PBEsol gives ZrIn(010) surface in Cmcm a γ_surf of 1.3 J/m2.
r2SCAN gives HfZrC(011) surface in Imma a γ_surf of 2.4 J/m2.
r2SCAN gives beta-TeO3(02-21) surface a γ_surf of 1.4 J/m2.
r2SCAN predicts that CoNi(10-11) surface in R-3m has a γ_surf of 2.5 J/m2.
r2SCAN gives NaGaSiO4(21-31) surface in R3 a γ_surf of 1.3 J/m2.
r2SCAN+rVV10 gives LaZn2AlSi(112) surface in Imm2 a γ_surf of 1.1 J/m2.
r2SCAN gives SmRu2Si2(001) surface in P21/m a γ_surf of 1.6 J/m2.
PBEsol gives W3Al(001) surface in P4/nmm a γ_surf of 1.5 J/m2.
r2SCAN+rVV10 predicts that ordered Ba0.5Sr0.5Te(110) surface in P4/mmm has a γ_surf of 0.4 J/m2.
PBEsol gives the (130) surface of TaNb4S4 in I4/m a γ_surf of 1.3 J/m2.
r2SCAN predicts that NaCuSnTe2(101) surface in Pnma has a γ_surf of 0.2 J/m2.
r2SCAN predicts that the (30-32) surface of HfIrAs in P-62m (remark: perhaps lowered by a distortion) has a γ_surf of 0.9 J/m2.